- BaTeO$_{4}$ (space group P2$_{1}$/c): G0W0@r²SCAN (with r²SCAN's spin-orbit coupling added) calculated min. direct gap (G0W0, incl. SOC) 5.21 eV, calculated offset of the smallest direct gap above the band gap in G0W0 with SOC 0.00 eV
- wurtzite LiCl: G0W0@r²SCAN calculated min. direct gap (G0W0, incl. SOC) 9.42 eV, calculated offset of the smallest direct gap above the band gap in G0W0 with SOC 0.00 eV
- beta-MgMoO$_{4}$ (space group C2/m): G0W0@r²SCAN (with r²SCAN's spin-orbit coupling added) calculated min. direct gap (G0W0, incl. SOC) 6.80 eV, calculated offset of the smallest direct gap above the band gap in G0W0 with SOC 0.05 eV
- InSbSe$_{3}$ (space group Pnma): G0W0@r²SCAN (with r²SCAN's spin-orbit coupling added) calculated min. direct gap (G0W0, incl. SOC) 1.73 eV, calculated offset of the smallest direct gap above the band gap in G0W0 with SOC 0.19 eV
- MgBeSe$_{2}$ (space group I$\bar{4}$2d): G0W0@r²SCAN (with r²SCAN's spin-orbit coupling added) calculated min. direct gap (G0W0, incl. SOC) 4.43 eV, calculated offset of the smallest direct gap above the band gap in G0W0 with SOC 0.00 eV
- Zn$_{3}$BeSe$_{4}$ (space group P$\bar{4}$3m): G0W0@r²SCAN (with r²SCAN's spin-orbit coupling added) calculated min. direct gap (G0W0, incl. SOC) 3.27 eV, calculated offset of the smallest direct gap above the band gap in G0W0 with SOC 0.00 eV
- Mg2ZnO3 (space group P-3m1): G0W0@r²SCAN (with r²SCAN's spin-orbit coupling added) calculated min. direct gap (G0W0, incl. SOC) 6.05 eV
- Ga$_{2}$SiTe (space group I$\bar{4}$2d): G0W0@r²SCAN (with r²SCAN's spin-orbit coupling added) calculated min. direct gap (G0W0, incl. SOC) 1.56 eV, calculated offset of the smallest direct gap above the band gap in G0W0 with SOC 0.13 eV
- Na$_{3}$SbO$_{4}$ (space group P2/c): G0W0@r²SCAN (with r²SCAN's spin-orbit coupling added) calculated min. direct gap (G0W0, incl. SOC) 5.25 eV, calculated offset of the smallest direct gap above the band gap in G0W0 with SOC 0.00 eV
- HfTi$_{2}$N$_{4}$ (space group Fd$\bar{3}$m): G0W0@r²SCAN (with r²SCAN's spin-orbit coupling added) calculated min. direct gap (G0W0, incl. SOC) 1.49 eV, calculated offset of the smallest direct gap above the band gap in G0W0 with SOC 0.30 eV
- BaRh$_{2}$Si$_{9}$ (space group C2/c): G0W0@r²SCAN (with r²SCAN's spin-orbit coupling added) calculated min. direct gap (G0W0, incl. SOC) 0.53 eV, calculated offset of the smallest direct gap above the band gap in G0W0 with SOC 0.17 eV
- Ag2HgSiS4 (space group Pna21): G0W0@r²SCAN (with r²SCAN's spin-orbit coupling added) calculated min. direct gap (G0W0, incl. SOC) 2.06 eV, calculated offset of the smallest direct gap above the band gap in G0W0 with SOC 0.00 eV
- SrWN3 (space group P1): G0W0@r²SCAN (with r²SCAN's spin-orbit coupling added) calculated min. direct gap (G0W0, incl. SOC) 2.22 eV, calculated offset of the smallest direct gap above the band gap in G0W0 with SOC 0.29 eV
- CaMoO$_{4}$ (space group C2/m): G0W0@r²SCAN (with r²SCAN's spin-orbit coupling added) calculated min. direct gap (G0W0, incl. SOC) 7.09 eV, calculated offset of the smallest direct gap above the band gap in G0W0 with SOC 0.00 eV
- chrysoberyl (BeAl$_{2}$O$_{4}$): G0W0@r²SCAN calculated min. direct gap (G0W0, incl. SOC) 9.98 eV, calculated offset of the smallest direct gap above the band gap in G0W0 with SOC 0.00 eV
- ZnHfN$_{2}$ (space group P3m1): G0W0@r²SCAN (with r²SCAN's spin-orbit coupling added) calculated min. direct gap (G0W0, incl. SOC) 3.67 eV, calculated offset of the smallest direct gap above the band gap in G0W0 with SOC 0.35 eV
- CdGaAlSe$_{4}$ (space group I$\bar{4}$): G0W0@r²SCAN (with r²SCAN's spin-orbit coupling added) calculated min. direct gap (G0W0, incl. SOC) 2.95 eV, calculated offset of the smallest direct gap above the band gap in G0W0 with SOC 0.00 eV
- Zn$_{3}$BeTe$_{4}$ (space group I$\bar{4}$2m): G0W0@r²SCAN (with r²SCAN's spin-orbit coupling added) calculated min. direct gap (G0W0, incl. SOC) 2.83 eV, calculated offset of the smallest direct gap above the band gap in G0W0 with SOC 0.00 eV
- Sr$_{2}$Ti$_{3}$O$_{8}$ (space group C2/m): G0W0@r²SCAN (with r²SCAN's spin-orbit coupling added) calculated min. direct gap (G0W0, incl. SOC) 5.12 eV, calculated offset of the smallest direct gap above the band gap in G0W0 with SOC 0.17 eV
- alpha-GaGeTe: G0W0@r²SCAN (with r²SCAN's spin-orbit coupling added) calculated min. direct gap (G0W0, incl. SOC) 1.04 eV, calculated offset of the smallest direct gap above the band gap in G0W0 with SOC 0.00 eV
- ordered AgAlTe$_{0.5}$S$_{1.5}$ (space group C2): G0W0@r²SCAN (with r²SCAN's spin-orbit coupling added) calculated min. direct gap (G0W0, incl. SOC) 2.93 eV, calculated offset of the smallest direct gap above the band gap in G0W0 with SOC 0.05 eV
- ordered ZnGeAs$_{1.5}$P$_{0.5}$ (space group C2): G0W0@r²SCAN (with r²SCAN's spin-orbit coupling added) calculated min. direct gap (G0W0, incl. SOC) 1.39 eV, calculated offset of the smallest direct gap above the band gap in G0W0 with SOC 0.00 eV
- Zr$_{3}$SiO$_{8}$ (space group I$\bar{4}$2m): G0W0@r²SCAN (with r²SCAN's spin-orbit coupling added) calculated min. direct gap (G0W0, incl. SOC) 6.34 eV, calculated offset of the smallest direct gap above the band gap in G0W0 with SOC 0.20 eV
- Sr$_{4}$Nb$_{2}$O$_{9}$ (space group P6$_{3}$/m): G0W0@r²SCAN (with r²SCAN's spin-orbit coupling added) calculated min. direct gap (G0W0, incl. SOC) 6.39 eV, calculated offset of the smallest direct gap above the band gap in G0W0 with SOC 0.09 eV